Pt5PdCo6 (space group Immm, orthorhombic) by r²SCAN (remark: doubtful: the cells may be in different spin or electronic states, so their differences needn't come from the stated change) -> mass density 14.92 g cm⁻³, mean nearest-neighbour (NN) spacing 2.643 angstrom, lattice parameter a 3.784 angstrom, cell parameter along the b axis 7.459 angstrom, c 11.32 angstrom
Sr3Zn6Ga3Pb2Ge (space group Fmm2, orthorhombic) by r²SCAN -> mass density 6.771 g cm⁻³, mean nearest-neighbour (NN) spacing 2.754 angstrom, lattice parameter a 6.258 angstrom, cell parameter along the b axis 18.87 angstrom, c 11.23 angstrom, average distance d_avg from Ge to the 5 nearest atoms 2.604 angstrom
Ca3MgC6 (space group Pm, monoclinic) by HSE -> mass density 2.271 g cm⁻³, mean nearest-neighbour (NN) spacing 1.749 angstrom, lattice parameter a 5.682 angstrom, cell parameter along the b axis 4.127 angstrom, c 6.765 angstrom, lattice angle β of the conventional cell 92.91 deg
Fe4SeS5 (space group C2) by GGA-PBEsol -> mass density 5.674 g cm⁻³, mean nearest-neighbour (NN) spacing 2.212 angstrom, lattice parameter a 9.789 angstrom, cell parameter along the b axis 5.806 angstrom, c 5.752 angstrom, lattice angle β of the conventional cell 124.1 deg